| Formula | System | Theory | Remark | Shortest bond length O-Al [Å] | Longest bond length O-Al [Å] | Bond length O-Al (to the adsorbate) [Å] |
|---|---|---|---|---|---|---|
| hydroxylated α-Al2O3 (0001) facet with bridge-bonded OH at a surface concentration of 15.3/nm² | surface O atom (bonded to 2 Al, and to Al of the adsorbate; level with the adsorbate-free surface's top heavy atom; one of 3 alike) beside the adsorbed product of the step O-H* + (O)2AlEt* → (O)3Al* + C2H6 (earlier: AlEt3 monomer binds at O-H and loses Et as C2H6, then the grafted group loses Et as C2H6 to another O-H), coverage 0.73 per nm² | r2SCAN+rVV10 | the product may have lower forms | 1.79 | 1.88 | 1.73 |